{"formula": "HfTi3V2Ta4C10", "sg": "Pm", "xc": "HSE06", "volume [Å^3/atom]": 10.4}